Computed values

HSE06 run on extra O atom at an interstitial site near the amorphous HfO2/amorphous InGaZnO4 interface, 0.5 Å into the amorphous HfO2 from interface 1, bonded to 1 Hf + 1 O + 1 Zn at charge 0, bonded to 1 Hf + 1 In + 1 Zn at charge -2 (remark: one site in one model; its depth differs with its charge; this method missed its lab check) finished: A_iso(17O) of the atom with the highest spin population, q = -1 = -56.9 MHz